Computed values

Q: What does HSE give for freestanding 1T-PtS2 monolayer with one O adatom (remark: such sites, shapes and spins missed their lab check)?
A: The O height above the top atomic layer in charge state 0 is 1.36 Å, the Bader charge of the O atom in charge state 0 is -1.25 e, the net spin polarization N_↑ − N_↓ in the -1 charge state is 1 μ_B, the d(O–S) to the nearest neighbour at q = -1 is 1.46 Å, the O height above the top atomic layer in charge state -1 is 1.41 Å and the Bader charge of the O atom in charge state -1 is -1.26 e.

Q: What does HSE give for a single O atom adsorbed on free-standing puckered GeSe monolayer (remark: the same atoms are lower as another defect; such sites, shapes and spins missed their lab check)?
A: The O height above the top atomic layer in charge state 0 is 0.75 Å, the Bader charge of the O atom in charge state 0 is -1.26 e, the net spin polarization N_↑ − N_↓ in the -1 charge state is 1 μ_B, the d(O–Ge) to the nearest neighbour at q = -1 is 1.77 Å, the Bader charge of the O atom in charge state -1 is -1.28 e and the net spin polarization N_↑ − N_↓ in the -2 charge state is 0.0 μ_B.